{"formula": "YAl3N4", "sg": "Pm-3m, #221", "xc": "TPSS", "remark": "doubtful: it includes the strain energy of another functional's geometry", "alloy formation enthalpy from the Fm-3m parent compounds YN and AlN [meV/atom]": 456.7}
{"formula": "Rb3FeO3", "sg": "C2/m, #12", "case": "fluorine-on-oxygen substitution (F_O) (5-fold site), 1/12 substitution", "xc": "PBEsol", "net magnetic moment of the simulation cell (spin only) [Bohr magnetons]": 1, "maximum site-projected spin moment [Bohr magnetons]": 3.397}
{"formula": "HfZr2Ti3N6", "sg": "P2/m", "xc": "HSE06", "N(E) within ~0.4 eV of E_F [states/eV per atom]": 0.343}
{"formula": "Al2PAs", "sg": "R-3m, #166", "xc": "PBEsol", "N(E) within ~0.4 eV of E_F [states/eV per atom]": 0.317, "VRH shear modulus G [GPa]": 50.52, "E_VRH [GPa]": 129.3, "second-order elastic constant C11 [GPa]": 163.4, "second-order elastic constant C12 [GPa]": 61.63, "second-order elastic constant C13 [GPa]": 71.15}
{"formula": "Sc3CoAu2", "sg": "P4/mmm, #123", "case": "zinc-on-gold substitution (Zn_Au), 5.56% Zn-doped", "xc": "PBEsol", "remark": "doubtful", "net magnetic moment of the simulation cell (spin only) [Bohr magnetons]": 4.543}
{"formula": "Rb2CuCl2Br2", "sg": "Cmce, #64", "xc": "HSE06", "magnetization M [μB per atom]": 0.1}
{"formula": "Zr3TaWC5", "sg": "Cm, #8", "case": "neutral vacant zirconium site (Va_Zr) (site 2 of 3), 30 atoms/cell", "xc": "vdW-DF-C09", "N(E) within ~0.4 eV of E_F [states/eV per atom]": 0.345}
{"formula": "Pd3AgCu2", "sg": "P-3m1, #164", "xc": "HSE06", "calculated band gap E_g [eV]": 0.0}
{"formula": "Ba7GaBi2O2", "sg": "I4/mmm, #139", "xc": "SevenNet-0 (machine-learned potential)", "remark": "without LO-TO splitting", "highest phonon wavenumber at q = 0 (without LO–TO splitting) [cm-1]": 249}
{"formula": "YF3(0001) surface", "sg": "P-3c1, #165", "case": "6.9 Å thick film", "xc": "HSE06", "calculated min. direct gap [eV]": 9.168}
{"formula": "MnPtSe4", "sg": "P2/m, #10", "xc": "SCAN+rVV10", "heat of formation [eV/atom]": -0.5}
{"formula": "MgZnC2N4", "sg": "P2/m, #10", "xc": "G0W0+BSE", "real part of the complex refractive index at 589 nm with excitonic effects": 1.951}